HSEsol run on Ti2PtPdGa2 (P-6m2), at 12 GPa (remark: without LO-TO splitting) finished: top zone-centre optical mode = 343 cm⁻¹